Calculated properties

Task: estimate the DFT (r2SCAN) result for the point defect Re$_{\mathrm{Mg}}$ in MgO (charge +2, 3 unpaired electrons).
Answer: direction-independent on-site spring constant k of rhenium 36.6 eV/Å²